Calculated properties

Within r2SCAN, Pd2Sc3Si4 [C2/m, no. 12] is found to have a states at the Fermi level of 0.34 per eV per atom.
Within r2SCAN, Au7Zn5 [C2/m, no. 12] is found to have a states at Fermi level with spin-orbit coupling of 0.26 per eV per atom.
Within r2SCAN+U, Fe2O9Sr3W [C2/m, no. 12] is found to have a log moment slope with log volume of 0.08 and a hydrostatic bulk modulus of 161 GPa.
Within r2SCAN, CoGaTa [P-6m2, no. 187] is found to have a net moment of 0.00 μB per atom.
CaO6PtTe [P312, no. 149] was studied in r2SCAN, where its hole mass (in the ab plane) equals 4.2 m_e and its hole mass (along c) equals 3.2 m_e.
AlIrMgZr [F-43m, no. 216] was studied in r2SCAN, where its mean electron mass equals 1.30 electron masses.
Within r2SCAN, ZrPt2In7 [I4/mmm] is found to have an electrons per atom (filled shells, In 5p) of 2.0 and a band centre from the Fermi level (filled shells, In 5p) of -3.84 eV.
Within r2SCAN, YZr2Al2 [P4/mbm] is found to have an elastic constant (C11) of 175 GPa, an elastic constant (C12) of 47.4 GPa, an elastic constant (C13) of 60.3 GPa, an elastic constant (C33) of 135 GPa, an elastic constant (C44) of 74.7 GPa and an elastic constant (C66) of 64.9 GPa.
Within r2SCAN, elpasolite AlF6NaRb2 [Fm-3m, no. 225] is found to have an electrons per atom (filled shells, Rb 4p) of 5.9, a band centre from the valence band top (filled shells, Rb 4p) of -6.51 eV, an electrons per atom (filled shells, Al 3p) of 0.5, a band centre from the valence band top (filled shells, Al 3p) of -2.75 eV, an electrons per atom (filled shells, F 2p) of 5.8 and a band centre from the valence band top (filled shells, F 2p) of -1.22 eV.
Mo3Pt2Rh3 [Pmmm, no. 47] was studied in r2SCAN, where its nearest neighbours (Mo–Mo) equals 2.70 Å, its nearest neighbours (Rh–Pt) equals 2.71 Å and its nearest neighbours (Mo–Rh) equals 2.72 Å.
Within r2SCAN+rVV10 shifted to the HSE06 gap, FI2Np [R3m, no. 160] is found to have an onset of direct absorption at 1 per μm of 2.93 eV, a calculated onset above band gap of 0.01 eV, an onset of direct absorption at 10 per μm of 3.08 eV, a direct absorption at 589 nm of 0.00 per μm and an efficiency of an ideal solar cell 0.5 μm thick by direct absorption of 5.1 %.
C3In3Nb2Sc4 [C2/c, no. 15] was studied in r2SCAN, where its mean Bader basin volume (Sc) equals 11.0 Å³, its mean Bader basin volume (Nb) equals 15.6 Å³, its mean Bader basin volume (In) equals 29.4 Å³ and its mean Bader basin volume (C) equals 15.2 Å³.
Mg4Mo2O9 [C2/c, no. 15] was studied in r2SCAN+U, where its electrons per atom (filled shells, Mo 4d) equals 3.5, its band centre from the valence band top (filled shells, Mo 4d) equals -5.01 eV, its electrons per atom (filled shells, O 2p) equals 5.1 and its band centre from the valence band top (filled shells, O 2p) equals -3.90 eV.
Within r2SCAN+U, B3CaCrO7 [Cmme, no. 67] is found to have a bulk over shear modulus of 1.56, a longitudinal sound speed of 9.81 km/s, a transverse sound speed of 5.76 km/s, a mean sound speed of 6.39 km/s, a Debye temperature of 923 K and a minimum lattice thermal conductivity of 2.8 W/(m K).
Within r2SCAN, Al3C4Hf2 [P6_3/mmc, no. 194] is found to have a unscreened plasma energy of free electrons of 3.98 eV, a least unscreened plasma energy over polarisations of 0.73 eV, a lowest plasmon of 1.44 eV, an interband onset of 1.66 eV, a width of clear window above plasmon of 0.22 eV and a sunlight absorbed by an opaque piece of 58 %.
Within r2SCAN, Y2CoGa4Ge2 [I4/mmm] is found to have a field gradient Vzz (Ga) of 12.3 ×10²¹ V/m², a field gradient's asymmetry (Ga) of 0.76, a quadrupole coupling size (Ga) of 50.8 MHz, a highest NQR line (Ga) of 27.8 MHz, a field gradient Vzz (Ge) of 4.08 ×10²¹ V/m² and a field gradient's asymmetry (Ge) of 0.00.
Within r2SCAN, HfRhY [C2/m, no. 12] is found to have an energy of formation of -0.62 eV per atom.
Mn2Sb2Sr [P-3m1, no. 164] was studied in r2SCAN, where its Curie Weiss temperature equals -1170 K.
Within r2SCAN, SrZnAl3 [Cmcm] is found to have an energy of formation of -0.32 eV per atom.
AlBO4Sn [Pnma, no. 62] was studied in r2SCAN+SOC, where its valence spin splitting equals 0.00 meV, its valence spin splitting coefficient α equals 0.00 eV Å, its conduction spin splitting equals 0.00 meV and its conduction spin splitting coefficient α equals 0.00 eV Å.
Cl6K2TlU [C2/m, no. 12] was studied in r2SCAN+U, where its volume equals 34.9 Å³ per atom.
CrMn2Zn [Fm-3m] was studied in r2SCAN, where its nearest neighbours (Cr–Mn) equals 2.64 Å and its nearest neighbours (Mn–Zn) equals 2.64 Å.
CaLaY2Co [P4/mmm] was studied in r2SCAN, where its quadrupole coupling size (La) equals 18.7 MHz, its highest NQR line (La) equals 4.00 MHz, its field gradient Vzz (Y) equals -11.8 ×10²¹ V/m², its field gradient's asymmetry (Y) equals 0.18, its field gradient Vzz (Co) equals 4.42 ×10²¹ V/m² and its field gradient's asymmetry (Co) equals 0.00.
Within r2SCAN, Ag4Al6Sr [P-6m2, no. 187] is found to have an energy of formation of -0.16 eV per atom.
SmDyNBrCl2 [C2/m] was studied in r2SCAN+rVV10, where its quadrupole coupling size (Br) equals 24.6 MHz and its highest NQR line (Br) equals 14.0 MHz.
Within r2SCAN, Ba5Sr2Ca5 [C2/m] is found to have a nearest neighbours (Ca–Ca) of 3.93 Å, a nearest neighbours (Ba–Ca) of 4.03 Å, a nearest neighbours (Ba–Ba) of 4.07 Å and a nearest neighbours (Sr–Ca) of 4.07 Å.
Within r2SCAN, AsSSc4Te2 [P2/m, no. 10] is found to have a plasma frequency of 3.14 eV, a rms Fermi velocity of 4.27 ×10⁵ m/s, a resistivity times mean free path of 22.5 ×10⁻¹⁶ Ω m², a lowest plasma frequency of 2.04 eV, a highest plasma frequency of 3.65 eV and a resistivity times mean free path along best axis of 17.4 ×10⁻¹⁶ Ω m².
B2Co2Ta [P2_1/m, no. 11] was studied in r2SCAN, where its absorption of a small sphere in water (400 to 700 nm) equals 12 μm²/μm³ and its absorption of a small sphere in water (700 to 1350 nm) equals 3.5 μm²/μm³.
Within r2SCAN, Cu2LaSbSn [P4/nmm, no. 129] is found to have a nearest neighbours (Cu–Sb) of 2.53 Å, a nearest neighbours (Cu–Sn) of 2.66 Å and a nearest neighbours (La–Sb) of 3.39 Å.
Cl3FrNi [P6_3/mmc, no. 194] was studied in r2SCAN+U+rVV10, where its energy of formation equals -1.58 eV per atom.
Within r2SCAN, AsFeNi5 [P4/mmm, no. 123] is found to have a field gradient Vzz (Fe) of -0.66 ×10²¹ V/m², a field gradient's asymmetry (Fe) of 0.00, a field gradient Vzz (As) of 2.14 ×10²¹ V/m², a field gradient's asymmetry (As) of 0.00, a quadrupole coupling size (As) of 16.1 MHz and a highest NQR line (As) of 8.06 MHz.
Within r2SCAN, V2N [Pbcn] is found to have an elastic constant (C11) of 455 GPa, an elastic constant (C12) of 192 GPa, an elastic constant (C13) of 198 GPa, an elastic constant (C22) of 501 GPa, an elastic constant (C23) of 167 GPa and an elastic constant (C33) of 489 GPa.